According to rev-vdW-DF2, CH3OH(ads) → CH2OH(ads) + H(ads) on Rh(211) at a CO precoverage of 9.4 nm⁻² (1.07 nm² cell) (remark: the barrier may be far too high, as the path may not begin at the reactant's lowest pose) has a stretched C-H bond length in the TS geometry (bond breaking) of 1.63 Å, an imaginary frequency of the transition state (magnitude, rigid slab) of 821 cm^-1, a transition-state net Bader charge of the adsorbate of 0.24 e and a ZPE correction to the forward barrier of -0.18 eV.
At the rev-vdW-DF2 level, the surface reaction CH2C(CH2)N* → CH2C(CH)N* + H* over η2-CuAl(001) (Al/Cu termination, b < c < a setting) shows a stretched C-H bond length in the TS geometry (bond breaking) of 1.88 Å, an imaginary frequency of the transition state (magnitude, rigid slab) of 902 cm^-1, a transition-state net Bader charge of the adsorbate of -2.59 e and a ZPE correction to the forward barrier of -0.18 eV.
At the rev-vdW-DF2 level, the reaction Co(tmeda)Cl2* → Co(CH3N(CH2)CH2CH2N(CH3)CH3)Cl2* + H* on Co/Si-terminated CoSi(100) precovered with 3.8 I per nm² (1.56 nm² cell, tmeda: tetramethylethylenediamine) (remark: the search may have missed a lower arrangement of the layer) shows a stretched C-H bond length in the TS geometry (bond breaking) of 1.60 Å, an imaginary frequency of the transition state (magnitude, rigid slab) of 737 cm^-1, a transition-state net Bader charge of the adsorbate of -0.35 e and a ZPE correction to the forward barrier of -0.13 eV.
At the rev-vdW-DF2 level, the reaction CH3C(CH2)OH* → CH3C(CH)OH* + H* on Pt(111) shows a stretched C-H bond length in the TS geometry (bond breaking) of 1.52 Å, an imaginary frequency of the transition state (magnitude, rigid slab) of 779 cm^-1, a transition-state net Bader charge of the adsorbate of 0.13 e and a ZPE correction to the forward barrier of -0.15 eV.